Relaxed structures from a DFT study of these cases:
- an N dangling bond (backed by two Si) with S in place of the N near the interface of Si2N2O on Si(001)
- an N dangling bond (backed by two Si) near the interface of Si2N2O on Si(001)

They can include metastable forms and reference structures, such as a clean host or a free molecule. Learned potentials proposed many of the starting structures, and made any amorphous part.

A periodic cell (H7N49O25SSi161), relaxed in r2SCAN:
243
Lattice="11.5491 0 0 0 11.5491 0 -0.0578 0.2343 28.0609" pbc="T T T"
O 7.361 7.505 0.12
N 11.321 0.228 0.167
N 3.495 3.334 0.365
Si 9.487 3.911 0.723
Si 6.534 11.485 0.675
Si 1.375 0.333 0.893
Si 5.095 3.7 0.927
Si 5.886 7.641 0.868
Si 1.357 7.772 0.917
Si 9.695 0.096 0.983
Si 10.473 7.81 0.998
Si 2.068 4.025 1.144
Si 1.895 9.811 2.042
Si 5.812 1.811 2.106
Si 9.62 5.87 2.08
Si 5.957 9.649 2.104
Si 9.523 2.06 2.249
Si 5.583 5.714 2.183
Si 9.754 9.677 2.255
Si 1.667 2.086 2.412
Si 1.92 5.982 2.368
Si 7.642 5.814 3.443
Si 3.895 9.759 3.38
Si 3.805 1.916 3.483
Si 7.623 1.988 3.59
Si 11.472 5.775 3.598
Si 7.783 9.618 3.57
Si 0.09 9.749 3.618
Si 11.356 2.04 3.742
Si 3.826 5.929 3.689
Si 3.828 0.046 4.885
Si 3.834 3.88 4.865
Si 7.672 3.937 4.892
Si 7.683 7.702 4.909
Si 11.534 7.764 4.916
Si 3.867 7.896 4.913
Si 7.699 11.581 4.909
Si 11.512 0.075 5.014
Si 11.476 3.946 5.047
Si 5.746 3.936 6.244
Si 1.927 0.071 6.295
Si 5.759 0.06 6.254
Si 1.93 3.893 6.267
Si 9.542 3.934 6.334
Si 9.604 7.746 6.294
Si 1.926 7.783 6.269
Si 5.771 7.8 6.295
Si 9.578 11.594 6.333
Si 1.927 1.996 7.65
Si 5.767 2.01 7.604
Si 1.943 5.824 7.608
Si 5.74 5.84 7.632
Si 9.583 1.994 7.662
Si 9.59 5.838 7.686
Si 1.903 9.696 7.653
Si 5.769 9.72 7.657
Si 9.579 9.672 7.68
Si -0.016 1.998 8.99
Si 3.856 2.022 8.989
Si 7.661 2.004 9.011
Si 0.015 5.797 8.977
Si 3.829 5.815 9.008
Si 7.654 5.831 9.024
Si -0.016 9.685 9.013
Si 3.839 9.709 9.012
Si 7.663 9.716 9.051
Si 0.01 7.718 10.316
Si 3.836 7.751 10.326
Si -0.012 0.088 10.353
Si 3.854 0.12 10.354
Si 7.668 0.114 10.401
Si 0 3.896 10.392
Si 3.828 3.904 10.411
Si 7.668 3.9 10.41
Si 7.651 7.76 10.357
Si 9.621 7.722 11.634
Si 9.622 0.1 11.72
Si 1.928 0.154 11.697
Si 5.729 7.719 11.708
Si 1.926 7.755 11.683
Si 5.74 0.12 11.77
Si 1.902 3.895 11.804
Si 5.743 3.878 11.79
Si 9.619 3.89 11.76
Si 1.921 9.741 12.937
Si 9.634 9.651 12.942
Si 5.711 9.669 12.988
Si 5.76 5.809 13.118
Si 1.929 5.87 13.104
Si 9.583 5.855 13.06
Si 1.911 1.98 13.23
Si 5.734 2.005 13.25
Si 9.666 1.975 13.17
Si 7.684 9.528 14.211
Si 3.782 9.693 14.33
Si 0.017 9.827 14.26
Si 11.505 5.994 14.384
Si 7.746 1.933 14.527
Si 3.856 5.79 14.5
Si 7.69 5.771 14.479
Si -0.001 2.02 14.654
Si 3.797 1.97 14.691
Si 7.663 11.36 15.591
Si 3.778 7.795 15.703
Si -0.012 8.012 15.657
Si 0.065 4.156 15.8
Si 7.606 7.738 15.753
Si 7.834 3.881 15.912
Si 3.805 11.433 15.905
Si 11.455 11.494 15.922
Si 3.815 3.982 16.066
Si 9.572 8.226 16.918
Si 5.849 10.672 16.894
Si 1.864 7.866 17.073
Si 5.632 8.155 17.069
Si 9.385 11.138 17.147
Si 5.887 3.641 17.215
Si 9.822 4.362 17.262
Si 1.825 4.633 17.321
Si 1.833 11.103 17.251
O 9.292 1.02 17.989
N 1.703 6.296 18.021
N 1.92 9.443 17.976
N 9.128 9.605 18.049
N 6.085 2.166 18.247
H 10.128 3.339 18.285
Si 9.986 6.514 18.366
O 5.232 7.252 18.432
O 1.485 3.506 18.486
N 1.924 0.658 18.596
N 6.215 4.653 18.619
Si 6.158 0.479 18.719
S 8.048 6.849 19.09
Si 1.713 2.204 19.415
Si 5.441 5.957 19.431
Si 8.845 1.471 19.472
Si 6.612 3.246 19.499
Si 8.297 8.93 19.485
N 11.082 7.068 19.623
N 4.853 11.221 19.605
Si 3.311 0.348 19.706
Si 1.166 6.558 19.688
Si 1.676 9.456 19.681
N 7.506 0.474 19.864
N 3.354 2.05 19.962
N 8.223 3.026 19.951
N 4.044 5.104 19.976
O 6.809 9.427 19.951
O 0.1 9.665 20.027
N 2.137 7.915 20.34
O 10.118 1.181 20.433
N 2.524 10.636 20.608
Si 4.094 3.407 20.661
Si 10.864 8.411 20.707
O 5.686 3.102 20.842
N 1.331 5.321 20.805
Si 5.496 10.037 20.77
N 0.798 2.494 20.934
O 6.097 6.436 20.885
N 9.247 8.818 20.918
Si 2.994 5.462 21.267
N 4.722 8.631 21.471
Si 7.495 0.349 21.585
Si 10.834 2.078 21.585
Si 8.422 3.284 21.668
O 10.035 3.509 21.771
Si 1.331 3.9 21.792
Si 3.079 8.137 21.82
N 3.048 3.866 21.894
N 6.026 11.162 21.993
H 7.675 4.451 22.117
Si 5.88 7.46 22.131
O -0.029 8.18 22.178
Si 2.413 10.784 22.282
N 8.712 10.984 22.331
N 8.038 1.783 22.476
N 3.064 6.585 22.527
Si 8.686 9.298 22.47
N 7.176 8.47 22.735
O 3.608 11.726 22.733
O 1.066 11.437 22.836
N 2.563 9.262 22.99
Si 5.129 0.335 23.228
N 10.744 1.435 23.21
Si 9.131 0.726 23.403
N 5.164 2.044 23.395
H 6.04 2.548 23.413
N 0.795 4.258 23.443
N 5.371 6.421 23.516
H 6.827 8.781 23.643
Si 11.092 8.071 23.741
Si 0.805 1.095 23.888
O 7.933 6.073 23.889
N 10.521 6.498 23.94
N 9.733 9.131 23.903
N 2.195 2.128 23.967
Si 3.769 5.984 24.014
Si 3.868 2.615 24.309
Si 11.305 5.101 24.428
N 3.486 4.322 24.455
Si 6.517 5.973 24.643
Si 2.175 9.366 24.647
Si 1.881 3.681 24.677
Si 9.202 5.947 24.836
N 0.865 8.217 24.849
N 5.398 11.356 24.822
N 8.514 11.571 24.899
N 9.861 4.353 25.022
H 1.756 10.7 24.952
H 5.206 10.409 25.122
O 6.538 4.462 25.232
Si 9.203 10.039 25.271
O 0.554 0.725 25.45
N 3.193 6.792 25.427
O 3.439 9.307 25.74
O 6.436 7.1 25.822
N 0.658 5.536 25.88
Si 1.497 6.989 25.886
N 4.119 2.078 25.977
Si 5.405 0.971 26.077
O 8.077 9.19 26.099
N 6.852 1.95 26.15
N 9.781 1.739 26.328
N 1.623 3.243 26.344
O 8.925 6.689 26.259
O 10.408 10.492 26.276
Si 8.247 0.978 26.367
Si 9.75 3.433 26.45
Si 10.969 0.481 26.542
Si 6.865 3.618 26.604
Si 7.708 7.71 26.623
Si 3.537 7.958 26.659
Si 2.933 2.435 27.15
Si 0.786 4.423 27.263
N 8.359 3.883 27.37
N 1.974 7.685 27.4
O 5.435 11.652 27.466
O 5.772 4.234 27.583
H 10.019 8.196 27.646
N 10.778 3.981 27.7
O 4.706 8.04 27.738
O 2.4 1.012 27.79
N 8.134 0.281 28.004

A periodic cell (H7N49O25SSi161), relaxed in r2SCAN:
243
Lattice="11.5491 0 0 0 11.5491 0 -0.0578 0.2343 28.0609" pbc="T T T"
O 7.354 7.468 0.109
N 11.333 0.22 0.171
N 3.508 3.33 0.361
Si 9.504 3.911 0.718
Si 6.542 11.481 0.676
Si 1.39 0.33 0.892
Si 5.105 3.697 0.928
Si 5.88 7.632 0.852
Si 1.361 7.766 0.895
Si 9.71 0.094 0.991
Si 10.475 7.804 0.995
Si 2.08 4.019 1.138
Si 1.899 9.802 2.035
Si 5.816 1.805 2.108
Si 9.621 5.866 2.081
Si 5.959 9.639 2.095
Si 5.577 5.712 2.182
Si 9.531 2.06 2.251
Si 9.757 9.67 2.256
Si 1.674 2.083 2.41
Si 1.92 5.979 2.357
Si 7.637 5.808 3.443
Si 3.896 9.751 3.377
Si 3.807 1.91 3.485
Si 7.627 1.982 3.59
Si 11.474 5.77 3.595
Si 7.782 9.612 3.568
Si 0.094 9.742 3.615
Si 11.363 2.037 3.742
Si 3.821 5.923 3.689
Si 3.828 3.874 4.868
Si 7.662 3.929 4.897
Si 7.677 7.696 4.909
Si 11.531 7.759 4.914
Si 3.862 7.89 4.913
Si 3.824 11.587 4.885
Si 7.692 11.574 4.911
Si 11.509 0.069 5.013
Si 11.473 3.941 5.048
Si 1.921 0.063 6.297
Si 5.75 0.052 6.259
Si 1.924 3.886 6.272
Si 5.733 3.924 6.255
Si 9.535 3.928 6.334
Si 9.599 7.741 6.292
Si 1.919 7.779 6.268
Si 5.764 7.793 6.297
Si 9.573 11.586 6.334
Si 5.744 1.996 7.622
Si 1.932 5.821 7.607
Si 5.726 5.834 7.635
Si 1.914 1.988 7.656
Si 9.57 1.986 7.666
Si 9.579 5.833 7.685
Si 1.891 9.688 7.655
Si 5.755 9.712 7.664
Si 9.569 9.664 7.682
Si 3.827 2.004 9.015
Si 7.647 1.996 9.018
Si 11.518 1.99 8.997
Si 0.003 5.792 8.975
Si 3.812 5.812 9.01
Si 7.642 5.826 9.023
Si 3.821 9.698 9.019
Si 11.521 9.674 9.018
Si 7.651 9.708 9.054
Si -0.005 7.707 10.323
Si 3.812 7.742 10.337
Si 3.813 0.093 10.384
Si 7.652 0.104 10.409
Si -0.017 3.894 10.392
Si 3.799 3.906 10.417
Si 7.651 3.898 10.411
Si 7.636 7.752 10.36
Si 11.519 11.626 10.359
Si 9.604 7.708 11.639
Si 1.88 0.112 11.744
Si 1.904 7.732 11.701
Si 5.711 7.714 11.709
Si 9.609 11.639 11.728
Si 5.718 0.113 11.773
Si 1.875 3.896 11.816
Si 5.719 3.892 11.784
Si 9.603 3.895 11.759
Si 9.616 9.635 12.948
Si 1.843 9.685 13
Si 5.685 9.66 12.992
Si 5.736 5.816 13.129
Si 1.889 5.861 13.14
Si 9.565 5.85 13.076
Si 1.888 1.977 13.232
Si 5.705 2.017 13.227
Si 9.659 1.977 13.158
Si 7.667 9.535 14.207
Si 3.75 9.68 14.329
Si 11.463 5.989 14.437
Si 11.482 9.713 14.365
Si 7.721 1.979 14.48
Si 3.833 5.782 14.517
Si 7.667 5.78 14.489
Si -0.015 2.036 14.654
Si 3.782 1.984 14.683
Si 7.635 11.414 15.523
Si 3.694 7.794 15.708
Si 0.03 4.153 15.842
Si 7.558 7.758 15.759
Si 7.864 3.889 15.905
Si 11.33 7.921 15.855
Si 3.778 11.446 15.881
Si 11.468 11.499 15.888
Si 3.819 3.97 16.091
Si 5.833 10.648 16.808
Si 5.591 8.146 17.01
Si 9.388 11.233 17.029
Si 1.785 7.867 17.09
Si 5.933 3.623 17.205
Si 9.326 8.165 17.24
Si 9.789 4.464 17.302
Si 1.822 4.651 17.334
Si 1.825 11.114 17.252
O 9.332 1.082 17.937
N 1.749 6.303 18.033
N 1.912 9.464 17.973
N 9.046 9.794 18.041
N 6.147 2.12 18.263
H 10.021 3.397 18.305
O 5.4 7.223 18.38
O 1.478 3.523 18.495
Si 6.165 0.428 18.622
N 1.938 0.677 18.59
N 6.293 4.631 18.612
Si 9.758 6.449 18.783
Si 1.72 2.224 19.415
Si 5.505 5.947 19.403
Si 8.958 1.39 19.464
Si 6.64 3.222 19.508
N 11.168 7.302 19.478
Si 8.283 9.863 19.595
N 4.894 11.268 19.586
Si 3.341 0.392 19.682
Si 1.162 6.632 19.669
Si 1.702 9.506 19.684
N 7.77 11.668 19.819
N 3.37 2.083 19.938
N 4.076 5.128 19.941
O 6.746 9.38 19.916
N 8.171 2.787 20.022
O 0.151 9.822 20.075
N 2.16 7.965 20.338
O 10.219 1.116 20.43
S 8.76 5.834 20.408
Si 4.102 3.444 20.637
Si 10.838 8.551 20.62
N 2.601 10.667 20.597
O 5.686 3.115 20.831
N 1.321 5.374 20.777
O 6.112 6.505 20.818
N 9.214 9.038 20.784
Si 5.476 10.054 20.756
N 0.819 2.512 20.936
Si 2.998 5.501 21.217
N 4.732 8.666 21.488
Si 7.566 0.323 21.643
Si 10.879 2.043 21.604
Si 8.44 3.261 21.687
O 10.05 3.443 21.787
Si 1.328 3.947 21.764
Si 3.092 8.161 21.815
N 3.045 3.909 21.856
N 6.055 11.207 21.948
Si 5.908 7.476 22.092
O 11.409 8.22 22.117
H 7.597 4.295 22.254
Si 2.453 10.811 22.268
N 8.75 10.962 22.402
N 8.081 1.742 22.503
N 3.078 6.604 22.5
Si 8.715 9.275 22.456
N 7.218 8.449 22.71
O 3.654 11.731 22.746
O 1.112 11.478 22.813
N 2.552 9.284 22.97
Si 5.173 0.364 23.221
N 10.779 1.416 23.237
N 5.194 2.07 23.392
H 6.06 2.591 23.401
N 0.812 4.264 23.427
Si 9.173 0.716 23.455
N 5.393 6.421 23.476
Si 11.087 8.055 23.702
H 6.954 8.634 23.678
Si 0.847 1.101 23.903
O 7.945 6.058 23.872
N 10.533 6.482 23.924
N 9.727 9.098 23.914
N 2.228 2.139 23.966
Si 3.788 5.996 23.981
Si 3.894 2.629 24.309
N 3.509 4.335 24.434
Si 11.316 5.092 24.415
Si 6.527 5.97 24.619
Si 2.163 9.367 24.625
Si 1.904 3.696 24.662
Si 9.213 5.935 24.818
N 0.873 8.194 24.8
N 5.452 11.37 24.805
H 1.705 10.682 24.946
N 8.537 11.559 24.933
N 9.875 4.342 25.013
H 5.273 10.416 25.09
O 6.541 4.468 25.233
Si 9.223 10.021 25.284
N 3.209 6.802 25.398
O 0.591 0.737 25.467
O 3.43 9.322 25.716
O 6.449 7.115 25.784
N 0.677 5.527 25.863
Si 1.509 6.984 25.854
N 4.144 2.08 25.973
Si 5.433 0.976 26.072
O 8.101 9.182 26.126
N 6.876 1.955 26.153
O 8.931 6.674 26.243
N 9.803 1.735 26.331
N 1.649 3.248 26.331
O 10.45 10.479 26.263
Si 8.267 0.978 26.386
Si 9.769 3.431 26.447
Si 10.992 0.473 26.544
Si 6.882 3.624 26.604
Si 7.717 7.695 26.616
Si 3.539 7.97 26.633
Si 2.95 2.433 27.144
Si 0.805 4.422 27.253
N 8.378 3.884 27.366
N 1.975 7.688 27.371
O 5.456 11.649 27.455
O 5.793 4.235 27.591
H 10.011 8.184 27.645
N 10.797 3.983 27.695
O 4.708 8.046 27.715
O 2.413 1.014 27.788
N 8.147 0.281 28.016

A periodic cell (H7N49O25SSi161, charge +1, net moment 1 μB), relaxed in r2SCAN:
243
Lattice="11.5491 0 0 0 11.5491 0 -0.0578 0.2343 28.0609" pbc="T T T"
O 7.363 7.504 0.12
N 11.322 0.23 0.168
N 3.493 3.336 0.368
Si 9.487 3.913 0.717
Si 6.538 11.487 0.67
Si 1.376 0.336 0.89
Si 5.092 3.699 0.926
Si 5.889 7.641 0.863
Si 1.36 7.773 0.913
Si 9.698 0.099 0.979
Si 10.474 7.813 0.997
Si 2.067 4.029 1.14
Si 1.896 9.811 2.046
Si 5.811 1.81 2.114
Si 9.621 5.871 2.082
Si 5.957 9.65 2.105
Si 5.588 5.714 2.185
Si 9.524 2.065 2.251
Si 9.757 9.678 2.257
Si 1.671 2.09 2.415
Si 1.921 5.984 2.369
Si 7.645 5.814 3.443
Si 3.897 9.761 3.379
Si 3.806 1.913 3.486
Si 7.625 1.988 3.591
Si 11.472 5.777 3.598
Si 7.785 9.621 3.568
Si 0.093 9.751 3.619
Si 11.359 2.04 3.742
Si 3.829 5.929 3.687
Si 3.832 0.045 4.891
Si 3.835 3.881 4.87
Si 7.672 3.939 4.897
Si 7.687 7.703 4.909
Si 11.536 7.765 4.919
Si 3.868 7.897 4.915
Si 7.701 11.581 4.914
Si 11.515 0.077 5.018
Si 11.479 3.949 5.05
Si 5.747 3.935 6.247
Si 1.93 0.071 6.298
Si 5.762 0.061 6.257
Si 1.932 3.892 6.27
Si 9.543 3.933 6.334
Si 9.606 7.749 6.293
Si 1.928 7.784 6.269
Si 5.774 7.801 6.292
Si 9.58 11.595 6.335
Si 5.768 2.009 7.609
Si 1.944 5.827 7.61
Si 5.742 5.842 7.632
Si 1.929 1.995 7.653
Si 9.586 1.994 7.665
Si 9.592 5.84 7.685
Si 1.906 9.695 7.654
Si 5.772 9.72 7.658
Si 9.582 9.673 7.681
Si -0.014 1.999 8.991
Si 3.858 2.021 8.991
Si 7.663 2.005 9.012
Si 0.015 5.796 8.976
Si 3.832 5.814 9.007
Si 7.656 5.829 9.023
Si -0.014 9.687 9.013
Si 3.842 9.71 9.011
Si 7.666 9.717 9.049
Si 0.011 7.719 10.313
Si 3.839 7.752 10.324
Si -0.009 0.088 10.351
Si 3.856 0.117 10.353
Si 7.671 0.113 10.4
Si 0.001 3.896 10.39
Si 3.829 3.904 10.41
Si 7.67 3.901 10.409
Si 7.655 7.761 10.353
Si 9.623 7.721 11.633
Si 9.625 0.1 11.718
Si 1.93 0.155 11.695
Si 5.733 7.716 11.706
Si 1.927 7.755 11.679
Si 5.742 0.12 11.768
Si 1.904 3.896 11.801
Si 5.745 3.878 11.789
Si 9.622 3.89 11.759
Si 1.922 9.74 12.93
Si 9.635 9.651 12.937
Si 5.714 9.668 12.984
Si 5.764 5.809 13.115
Si 1.931 5.869 13.098
Si 9.584 5.854 13.057
Si 1.913 1.982 13.225
Si 5.735 2.003 13.246
Si 9.666 1.976 13.166
Si 7.687 9.525 14.211
Si 3.781 9.692 14.326
Si 0.02 9.828 14.259
Si 11.508 5.994 14.383
Si 7.747 1.933 14.526
Si 3.856 5.792 14.497
Si 7.693 5.768 14.479
Si 0.002 2.022 14.651
Si 3.797 1.972 14.689
Si 7.661 11.359 15.587
Si 3.777 7.795 15.698
Si -0.015 8.011 15.653
Si 0.064 4.157 15.795
Si 7.605 7.736 15.752
Si 7.835 3.879 15.911
Si 3.807 11.433 15.899
Si 11.455 11.498 15.916
Si 3.816 3.983 16.06
Si 9.572 8.225 16.919
Si 5.848 10.67 16.894
Si 1.863 7.866 17.075
Si 5.63 8.154 17.069
Si 9.385 11.138 17.148
Si 5.886 3.639 17.217
Si 9.824 4.361 17.264
Si 1.825 4.636 17.323
Si 1.832 11.103 17.252
O 9.29 1.02 17.984
N 1.704 6.298 18.018
N 1.917 9.443 17.971
N 9.128 9.605 18.043
N 6.087 2.166 18.244
H 10.137 3.335 18.281
Si 9.99 6.513 18.37
O 5.232 7.249 18.428
O 1.487 3.506 18.481
N 1.925 0.658 18.592
N 6.218 4.653 18.616
Si 6.159 0.48 18.72
S 8.046 6.852 19.075
Si 1.715 2.205 19.415
Si 5.442 5.956 19.432
Si 8.847 1.471 19.471
Si 6.616 3.246 19.499
Si 8.297 8.931 19.486
N 11.084 7.067 19.623
N 4.854 11.219 19.6
Si 3.312 0.348 19.705
Si 1.168 6.559 19.691
Si 1.676 9.457 19.682
N 7.509 0.474 19.862
N 8.227 3.027 19.947
O 6.809 9.428 19.943
N 3.356 2.05 19.956
N 4.046 5.103 19.974
O 0.098 9.664 20.02
N 2.138 7.916 20.337
O 10.122 1.18 20.427
N 2.523 10.637 20.605
Si 4.097 3.405 20.66
Si 10.865 8.411 20.707
O 5.689 3.1 20.839
N 1.335 5.32 20.802
Si 5.497 10.036 20.769
N 0.801 2.493 20.931
O 6.103 6.437 20.881
N 9.247 8.815 20.916
Si 2.997 5.461 21.267
N 4.724 8.629 21.466
Si 7.497 0.348 21.583
Si 10.836 2.076 21.582
Si 8.426 3.285 21.666
O 10.039 3.508 21.767
Si 1.333 3.899 21.791
Si 3.082 8.137 21.82
N 3.051 3.864 21.893
N 6.028 11.162 21.989
H 7.68 4.453 22.113
Si 5.883 7.459 22.13
O -0.026 8.184 22.176
Si 2.416 10.785 22.28
N 8.714 10.983 22.328
N 8.042 1.782 22.472
N 3.065 6.585 22.525
Si 8.687 9.297 22.471
N 7.177 8.472 22.733
O 3.611 11.73 22.725
O 1.068 11.435 22.835
N 2.568 9.264 22.989
Si 5.13 0.335 23.225
N 10.747 1.435 23.207
Si 9.135 0.725 23.399
N 5.168 2.044 23.395
H 6.044 2.549 23.411
N 0.796 4.258 23.442
N 5.372 6.421 23.514
H 6.818 8.796 23.633
Si 11.095 8.073 23.741
Si 0.807 1.094 23.885
O 7.934 6.073 23.889
N 10.523 6.5 23.938
N 9.735 9.132 23.904
N 2.198 2.127 23.967
Si 3.771 5.984 24.013
Si 3.871 2.617 24.306
Si 11.307 5.103 24.425
N 3.488 4.323 24.454
Si 6.518 5.975 24.642
Si 2.179 9.369 24.646
Si 1.883 3.68 24.673
Si 9.204 5.95 24.834
N 0.868 8.221 24.849
N 5.398 11.356 24.82
N 8.519 11.572 24.897
N 9.863 4.356 25.021
H 1.762 10.704 24.952
H 5.203 10.409 25.121
O 6.536 4.465 25.234
Si 9.205 10.039 25.271
O 0.556 0.726 25.449
N 3.194 6.791 25.427
O 3.442 9.308 25.741
O 6.436 7.102 25.822
N 0.656 5.54 25.88
Si 1.498 6.991 25.883
N 4.122 2.081 25.976
Si 5.406 0.972 26.073
O 8.079 9.194 26.104
N 6.854 1.951 26.15
N 9.783 1.741 26.331
N 1.624 3.245 26.342
O 8.928 6.693 26.258
O 10.408 10.494 26.281
Si 8.25 0.979 26.362
Si 9.752 3.436 26.447
Si 10.97 0.482 26.539
Si 6.866 3.618 26.602
Si 7.71 7.712 26.62
Si 3.539 7.957 26.657
Si 2.934 2.437 27.146
Si 0.786 4.426 27.258
N 8.36 3.885 27.369
N 1.976 7.686 27.4
O 5.436 11.657 27.467
O 5.776 4.229 27.589
H 10.019 8.197 27.646
N 10.78 3.981 27.701
O 4.705 8.038 27.741
O 2.403 1.017 27.794
N 8.137 0.284 28.006

A periodic cell (H7N49O25SSi161, charge +1, net moment 1 μB), relaxed in r2SCAN:
243
Lattice="11.5491 0 0 0 11.5491 0 -0.0578 0.2343 28.0609" pbc="T T T"
O 7.35 7.456 0.104
N 11.328 0.219 0.17
N 3.502 3.33 0.36
Si 9.498 3.907 0.715
Si 6.538 11.476 0.675
Si 1.385 0.327 0.892
Si 5.101 3.694 0.924
Si 5.879 7.628 0.851
Si 1.356 7.766 0.895
Si 9.705 0.091 0.99
Si 10.47 7.802 0.991
Si 2.074 4.018 1.139
Si 1.896 9.801 2.035
Si 5.812 1.803 2.106
Si 9.617 5.864 2.078
Si 5.958 9.636 2.095
Si 9.527 2.059 2.25
Si 5.575 5.709 2.18
Si 9.754 9.668 2.255
Si 1.671 2.081 2.411
Si 1.917 5.979 2.356
Si 7.634 5.807 3.439
Si 3.894 9.75 3.373
Si 3.805 1.909 3.482
Si 7.623 1.982 3.588
Si 11.47 5.77 3.592
Si 7.78 9.612 3.567
Si 0.092 9.742 3.614
Si 11.358 2.036 3.74
Si 3.818 5.922 3.685
Si 3.826 3.874 4.865
Si 7.66 3.931 4.894
Si 7.676 7.696 4.906
Si 11.528 7.759 4.911
Si 3.86 7.89 4.909
Si 3.823 11.586 4.882
Si 7.691 11.575 4.909
Si 11.507 0.069 5.011
Si 11.471 3.942 5.046
Si 5.732 3.927 6.249
Si 1.921 0.065 6.293
Si 5.749 0.055 6.255
Si 1.923 3.887 6.268
Si 9.533 3.929 6.33
Si 9.597 7.742 6.288
Si 1.918 7.78 6.263
Si 5.762 7.795 6.292
Si 9.571 11.588 6.331
Si 5.745 2 7.615
Si 1.931 5.824 7.602
Si 5.726 5.836 7.629
Si 1.891 9.689 7.649
Si 1.914 1.99 7.651
Si 9.57 1.989 7.662
Si 9.578 5.835 7.68
Si 5.754 9.714 7.659
Si 9.568 9.666 7.678
Si 3.831 2.01 9.007
Si 7.646 2 9.012
Si 11.52 1.993 8.99
Si 0.003 5.795 8.969
Si 3.813 5.816 9.004
Si 7.641 5.829 9.017
Si 3.82 9.704 9.014
Si 7.65 9.712 9.048
Si 11.521 9.678 9.012
Si -0.005 7.71 10.316
Si 3.813 7.747 10.331
Si 3.816 0.101 10.374
Si 7.651 0.108 10.402
Si -0.016 3.897 10.383
Si 3.801 3.911 10.41
Si 7.65 3.903 10.404
Si 7.636 7.756 10.352
Si 11.52 11.63 10.351
Si 9.604 7.715 11.631
Si 1.883 0.122 11.733
Si 9.604 3.898 11.749
Si 1.905 7.74 11.693
Si 5.713 7.72 11.704
Si 9.608 11.644 11.719
Si 5.719 0.118 11.769
Si 1.877 3.902 11.806
Si 5.72 3.896 11.779
Si 9.618 9.642 12.938
Si 1.854 9.697 12.984
Si 5.684 9.667 12.987
Si 9.659 1.984 13.149
Si 5.736 5.822 13.122
Si 1.894 5.866 13.129
Si 9.564 5.854 13.063
Si 1.893 1.986 13.222
Si 5.705 2.021 13.223
Si 7.671 9.545 14.2
Si 3.752 9.684 14.326
Si 11.494 9.743 14.34
Si 11.464 6.001 14.421
Si 7.723 1.979 14.476
Si 3.834 5.786 14.511
Si 7.671 5.784 14.481
Si -0.017 2.043 14.646
Si 3.78 1.983 14.679
Si 7.632 11.417 15.526
Si 3.703 7.795 15.704
Si 7.55 7.762 15.745
Si 0.055 4.165 15.824
Si 11.358 7.949 15.817
Si 7.848 3.893 15.899
Si 3.776 11.447 15.88
Si 11.471 11.512 15.884
Si 3.816 3.971 16.08
Si 5.828 10.641 16.804
Si 5.594 8.144 17.016
Si 9.391 11.25 17.027
Si 1.797 7.878 17.086
Si 5.919 3.612 17.207
Si 9.349 8.217 17.165
Si 9.797 4.44 17.279
Si 1.828 4.658 17.336
Si 1.824 11.121 17.252
O 9.331 1.097 17.938
N 1.743 6.313 18.03
N 1.907 9.468 17.974
N 9.056 9.798 18.037
N 6.139 2.104 18.258
H 10.025 3.432 18.34
O 5.407 7.217 18.384
O 1.474 3.53 18.493
Si 6.156 0.413 18.619
N 1.933 0.682 18.591
N 6.263 4.61 18.619
Si 9.842 6.502 18.654
Si 1.714 2.229 19.413
Si 5.505 5.944 19.411
Si 8.951 1.388 19.467
Si 6.616 3.199 19.509
N 11.173 7.298 19.49
Si 8.279 9.852 19.591
N 4.887 11.265 19.591
Si 3.335 0.395 19.686
Si 1.177 6.635 19.676
Si 1.697 9.513 19.684
N 7.77 11.661 19.82
N 3.364 2.089 19.939
O 6.742 9.375 19.91
N 8.158 2.788 20.026
N 4.08 5.136 19.963
O 0.141 9.827 20.067
S 8.698 5.791 20.153
N 2.155 7.973 20.342
O 10.211 1.12 20.433
Si 4.096 3.442 20.649
Si 10.84 8.558 20.625
N 2.593 10.671 20.597
O 5.678 3.1 20.839
N 1.32 5.376 20.78
O 6.152 6.5 20.818
N 9.198 8.992 20.78
Si 5.469 10.046 20.756
N 0.808 2.522 20.931
Si 2.996 5.502 21.234
N 4.731 8.649 21.48
Si 7.561 0.301 21.647
Si 10.873 2.051 21.604
Si 8.416 3.213 21.708
O 10.022 3.445 21.776
Si 1.325 3.946 21.77
Si 3.088 8.162 21.823
N 3.039 3.909 21.864
N 6.051 11.19 21.954
Si 5.904 7.466 22.097
O 11.406 8.22 22.117
H 7.608 4.317 22.191
Si 2.448 10.815 22.27
N 8.765 10.95 22.386
N 8.061 1.72 22.52
N 3.068 6.607 22.511
Si 8.713 9.264 22.462
O 3.651 0.192 22.728
N 7.218 8.436 22.714
O 1.103 11.479 22.812
N 2.555 9.29 22.973
Si 5.166 0.361 23.222
N 10.771 1.42 23.233
N 5.189 2.068 23.392
N 0.805 4.259 23.425
Si 9.177 0.699 23.459
H 6.06 2.575 23.457
N 5.388 6.409 23.47
Si 11.086 8.049 23.707
H 6.967 8.601 23.69
Si 0.842 1.102 23.904
O 7.94 6.039 23.859
N 10.526 6.475 23.911
N 9.724 9.09 23.916
N 2.222 2.139 23.964
Si 3.783 5.993 23.99
Si 3.888 2.625 24.314
N 3.503 4.333 24.436
Si 11.313 5.089 24.415
Si 6.524 5.955 24.614
Si 2.159 9.367 24.63
Si 1.898 3.695 24.666
Si 9.208 5.926 24.81
N 0.873 8.189 24.797
N 5.441 11.365 24.804
H 1.696 10.682 24.946
N 8.531 11.546 24.927
N 9.872 4.336 25.008
H 5.279 10.408 25.087
O 6.537 4.454 25.226
Si 9.219 10.011 25.289
N 3.208 6.801 25.403
O 0.583 0.734 25.464
O 3.425 9.321 25.719
O 6.447 7.105 25.774
N 0.675 5.523 25.858
Si 1.508 6.98 25.857
N 4.138 2.076 25.975
Si 5.425 0.968 26.074
N 6.87 1.946 26.148
O 8.093 9.174 26.123
O 8.927 6.668 26.232
N 9.796 1.728 26.322
N 1.642 3.244 26.332
O 10.447 10.474 26.264
Si 8.261 0.971 26.384
Si 9.763 3.425 26.443
Si 10.987 0.47 26.544
Si 6.876 3.614 26.601
Si 7.712 7.685 26.612
Si 3.536 7.971 26.638
Si 2.944 2.431 27.146
Si 0.799 4.418 27.254
N 8.372 3.877 27.361
N 1.97 7.687 27.372
O 5.451 11.642 27.455
O 5.786 4.229 27.584
H 10.006 8.181 27.641
N 10.79 3.979 27.691
O 4.709 8.046 27.713
O 2.408 1.01 27.788
N 8.144 0.277 28.013
